With SCAN+rVV10, we obtain for Ti3AlN (Pm-3m) (-1.5% biaxial strain in the (111) plane) a computed band gap of 0.0 eV.
Calculations on Pt5Cu3 (Cmmm) with HSE12s yield an elastic Debye temperature of 260.8 K.